WMoN$_2$ (space group Pmm2, #25) was studied in LDA, where its volume equals 9.8 Å³/atom.